| Compound | System | Method | Remark | Result |
|---|---|---|---|---|
| Al(CH3)3 surface species on an Al3Ti(110) slab with aluminum termination | - | rev-vdW-DF2 | this method missed its lab check; some starts fell apart, so it may be short-lived | adsorption energy E_ads (negative = bound) -0.94 eV; E_form (ref. Al(s), CH4(g), H2(g)) 1.07 eV |
| NH2O⁻-mediated Si–N bond breaking in the Si(NH2)3-NHSiH3 cluster model of silicon nitride in water | associative pathway, 3 additional explicit waters, etchant concentration 1 mol/L | ωB97M-V/SMD//B3LYP-D4 | this method missed its lab check | complexation free energy at 25 °C (reactant complex minus separated reactants) 16.9 kJ mol⁻¹; Gibbs free energy change at 25 °C from the separated reactants to transition state 1 (Si-O bond-forming step) 44.4 kJ mol⁻¹; Gibbs energy change from the separated reactants to the first intermediate (adduct) at 25 °C 27.4 kJ mol⁻¹; G(TS2) − G(separated reactants) for H transfer at 25 °C 60.0 kJ mol⁻¹; Gibbs free energy of the second intermediate (adduct) relative to the separated reactants at 25 °C 59.8 kJ mol⁻¹; relative Gibbs energy of the post-reaction complex (25 °C, separated reactants as zero) -2.9 kJ mol⁻¹ |
| gas-phase reaction CdBr → Cd + Br | - | r²SCAN-D4//PBE0-D3(BJ) | - | enthalpy of bond dissociation at 298 K 169.1 kJ mol⁻¹ |
| O-deficient site (V_O) with 2 H added, close to the a-HfO2/a-InGaZn4O7 interface | 0.9 Å into the a-InGaZn4O7 from interface 2 | DFT-HSE06 | one site in one model; a nearby site is lower; a lower state of another sort isn't counted; a lower structure may be missing; includes a wider rearrangement of the stack; not checked against measurements | E_bind(2 H) referenced to free atoms, positive for binding, q = +2 for both initial and final states 7.93 eV |
| neutral H atom interacting with a neutral Rb atom in vacuum | pair potential normalized to the Coulomb repulsion of the bare nuclei, lowest electronic state obtained | scalar-relativistic r²SCAN | not checked against measurements | screening function Φ(R = 1.2 Å) 0.0126; screening function Φ(R = 1.3 Å) 0.00892; screening function Φ(R = 1.4 Å) 0.00576; screening function Φ(R = 1.5 Å) 0.00303; screening function Φ(R = 1.6 Å) 0.000685; screening function Φ(R = 1.8 Å) -0.00299 |
| H2O2 adsorbed at the bare (-111) face of monoclinic HfO2 | coverage 0.76 per nm², reacted: split into O2H (on Hf) and H (on O), 1 O-H bond opened | rev-vdW-DF2//r²SCAN+rVV10 | other products may be lower | adsorption energy with surface reaction, referenced to the gas-phase molecule (exothermic negative) -1.99 eV |
| bixbyite Dy2O3 | Mo interstitial defect | DFT-HSE06 | a lower state may be missing; a further charge may be stable; this method missed its lab check | most positive stable charge state 6 e; lowest stable net charge 0.00 e |
| gaseous BCl | name: boron monochloride | binary-encounter-Bethe (BEB) theory on Hartree-Fock orbitals with an ωB97M-V threshold | not checked against measurements | electron-impact ionization rate constant (Maxwellian EEDF, T_e = 2 eV) 1.4e-16 m³/s; electron-impact ionization rate constant (Maxwellian EEDF, T_e = 3 eV) 1.1e-15 m³/s; electron-impact ionization rate constant (Maxwellian EEDF, T_e = 5 eV) 7.2e-15 m³/s; electron-impact ionization rate constant (Maxwellian EEDF, T_e = 10 eV) 3.7e-14 m³/s |
| Al(C2H5)Br2(ads) → AlBr2(ads) + C2H5(ads) on mixed-terminated (Al/Sc) Al3Sc(111) | - | rev-vdW-DF2 | this method missed its lab check | forward barrier E_a,fwd, referenced to the adsorbed reactant 0.98 eV; apparent activation energy relative to the gas-phase reactant -1.07 eV |
| atomic H on the Ni-terminated δ-Ni2Si(100) surface | axes b < a < c, 1.9 H atoms/nm², most stable site | rev-vdW-DF2 | - | ν_min(H) (lowest of 3 modes, fixed host) 288 cm^-1; middle of the three vibrational frequencies of H (host atoms fixed) 1049 cm^-1; H vib. freq. (fixed host, max. of 3 modes) 1288 cm^-1 |
| a-InGaZnO4 functionalized with OH at 6.9 groups/nm² | N atom (bonded to 2 C, and to Zn of the surface) of intact adsorbed pyridine, coverage = 0.86/nm2 | HSE06 ΔSCF on r²SCAN+rVV10 geometries | not checked against measurements; one small patch, and a learned potential made the glass; the surface is metastable, as it has a lower form; a bond of the surface opens | core-level N 1s binding-energy shift (relative to N bonded to 2 C in gaseous pyridine) 0.15 eV |
| zinc on the aluminum site near the interface of a-Al2O3 on a-InGaZn4O7 | within a-Al2O3, 5.2 Å beyond interface 1, first shell of 4 O | DFT-HSE06 | one site in one model; the glass itself may hold the carrier; this method missed its lab check | (+1/-1) charge transition level above the VBM of amorphous InGaZn4O7 0.97 eV; E_CBM(a-InGaZn4O7) − ε(+1/-1) 1.50 eV; (+1/-1) charge transition level above the VBM of amorphous Al2O3 1.12 eV; E_CBM(a-Al2O3) − ε(+1/-1) 4.32 eV |